Simulation summary

| Compound | Symmetry | Case | Theory | Remark | Result |
|---|---|---|---|---|---|
| clean RuAl(110) surface | - | surface Ru atom (bonded to 6 Al and 4 Ru, and to F and Ta of the adsorbate; 0.1 Å above the adsorbate-free surface's top heavy atom; one of 2 alike) beside intact adsorbed TaF5, surface coverage 1.00 nm⁻² | RPBE ΔSCF on r2SCAN+rVV10 geometries | its lab check passed, but had no case like this; its calibration, in a metal, may not carry over | core-level Ru 3d5/2 binding energy (from the Fermi level, calibrated to one measured line) 278.87 eV |
| dissociation of an isolated SiFCl₂I molecule into SiFClI and Cl⁻ upon capture of a free electron | - | - | r2SCAN-D4//ωB97X-D3(BJ) | not checked against measurements | thermochemical threshold energy at 0 K 0.97 eV |
| vapor-phase conversion of MoOF₄ and SiH(CH₃)₃ into MoH(O)F₃ and SiF(CH₃)₃ by exchange of ligands | - | - | PBE0-D3(BJ)//ωB97X-D3(BJ) | not checked against measurements; part of the path wasn't followed, so the barrier may be higher | activation enthalpy at 298 K (from separated reactants, singlet path) 56.3 kJ/mol |
| monoclinic HfO2 | P21/c | C on O's site, on the O site with 4 Hf neighbours at a mean 2.20 Å, net spin 1 μB at charge -1 and 0 μB at charge -2 | r²SCAN | one charge is never the lowest (negative U); such values missed their lab check | relaxation energy (charge -1, from the geometry of charge -2) 0.90 eV; Huang Rhys factor (charge -1, from the geometry of charge -2) 24; effective phonon energy (charge -1, along the -1/-2 configuration coordinate) 30 meV; relaxation energy (charge -2, from the geometry of charge -1) 0.93 eV; Huang Rhys factor (charge -2, from the geometry of charge -1) 24; effective phonon energy (charge -2, along the -1/-2 configuration coordinate) 31 meV |